Calculated properties

LAK on r²SCAN geometries gives an O atom (bonded to 1 In and 3 Ga; 3.76 Å from the defect) at an O vacancy holding one H (charge +1; as H on metal; the missing O was bonded to 1 In, 1 Ga and 1 Zn; nearest metals Ga at 2.0 Å, In at 2.1 Å, Zn at 2.7 Å, In at 3.1 Å and Ga at 3.4 Å) in a-InGaZnO4 (cooling rate 270 K/ps) (remark: such values missed their lab check; a learned potential made the glass) a ¹⁷O quadrupolar coupling constant C_Q of 2.09 MHz.